Simulation summary

formula, symmetry, functional, formation energy from the elements [eV per atom]
beta-MnNi, -, PET-OMat-S (machine-learned potential), -0.07
ordered Ga0.6Al0.4P0.2Sb0.4As0.4, Cm, PBE, -0.29
CuCoHf2Ge2, R3m, PBEsol, -0.58
SnGeSb2Te5, Cm, PET-OMat-S (machine-learned potential), -0.13